HSE06 run on SnMgGe2O7 (space group No. 5) finished: formation energy = -1.91 eV/atom